AlH(CH3)2 adsorbed on Al/Rh-terminated RhAl(110) by optB88-vdW//rev-vdW-DF2 (remark: the same calculation in rev-vdW-DF2 missed its lab check on binding energies; a bond is so stretched that an adsorbate may be little more than its pieces) -> harmonic free energy of adsorption at 10 Pa (200 °C) -1.10 eV, harmonic free energy of adsorption at 10 Pa (300 °C) -0.84 eV, harmonic free energy of adsorption at 10 Pa (400 °C) -0.59 eV
an isolated pair of neutral Ti and Bi atoms, lowest electronic state found, head-on collision, by centre-of-mass energy by scalar-relativistic LDA (remark: not checked against measurements; lacks spin-orbit coupling, which matters here) -> distance of closest approach (at 1 eV) 1.930 Å, distance of closest approach (at 3 eV) 1.857 Å, distance of closest approach (at 10 eV) 1.688 Å, distance of closest approach (at 30 eV) 1.455 Å, distance of closest approach (at 100 eV) 1.166 Å